Simulation summary

intermetallic VTa2 (space group I4/mmm) | HISS | V/N 16.5 Å3/atom
Pb4Sn2SeSTe4 (space group C2) | AM05 | V/N 30.7 Å3/atom
BaCaAuP (space group F-43m) | r2SCAN | V/N 26.9 Å3/atom
Ba4Ge3O10 (space group I4/mmm), +0.75% strain applied along the [110] axis | optPBE-vdW | V/N 13.7 Å3/atom
Cu2SiO4 (space group I-42d), (001) in-plane biaxial strain of -0.8% | r2SCAN+D4 | V/N 11.1 Å3/atom
TaMo2S5Se (space group P3m1) | vdW-DF2 | V/N 21.0 Å3/atom
SrRu2As2 (space group I4/mmm) | r2SCAN+rVV10 | V/N 19.6 Å3/atom
intermetallic TiCu3 (space group Pmmn), -1.5% strain applied along the [100] axis | HSE06 | V/N 12.8 Å3/atom